Simulation summary

[TM] PbPoMnO6 in P312, neutral O interstitial, 27-atom cell, from the pure elements (remark: doubtful: it includes the strain energy of another functional's geometry): formation energy = 2.6 eV